r²SCAN gives FeGaGe (Fddd) an energy of formation of 0.0 eV per atom.